DFT results

r2SCAN+rVV10 run on orthorhombic TiBiNaO₄ (No. 57) finished: conduction-band density of states effective mass = 2.74 mₑ, m*_DOS,h = 6.73 mₑ, smallest vertical gap to the next band up among states near the conduction band edge = 0.00 eV, m*e along the lightest axis = 0.66 mₑ, energy of the lowest opposite-spin conduction state above the conduction band minimum = 0.00 eV, splitting between the lowest and next conduction bands at the conduction band minimum = 0.00 eV
r2SCAN+rVV10 run on cubic Dy₂CaO₄ (No. 227) finished: conduction-band density of states effective mass = 0.49 mₑ, m*_DOS,h = 8.36 mₑ, smallest vertical gap to the next band up among states near the conduction band edge = 0.03 eV, m*e along the lightest axis = 0.48 mₑ, m*e along the heaviest axis = 0.48 mₑ, energy of the lowest opposite-spin conduction state above the conduction band minimum = 0.00 eV